Calculations on FeLaMg4 (space group P-62m) with DFT-PBE yield a largest local magnetic moment (spin contribution) of 2.550 μB.
With SCAN, we obtain for GaTlAs2 (space group P4/mmm) (remark: doubtful: it relaxed to a cell whose proportions differ from the given one's by over 8%) a theoretical energy band gap of 0.00 eV.
Calculations on In2Sc3Y2N7 (space group R3m) with PET-OMat-S+D3(BJ) (machine-learned potential) yield a second-order elastic constant C44 of 95.39 GPa, a Poisson's ratio (Hill) of 0.247, a vL (polycrystal) of 7.332 km s⁻¹, a transverse sound velocity vt of the polycrystalline aggregate of 4.248 km s⁻¹ and a Debye characteristic temperature from elastic data of 604.4 K.
With DFT-PBE, we obtain for Sn4CuFe6 (space group R-3m) a net magnetic moment μ of 1.13 μ_B/atom.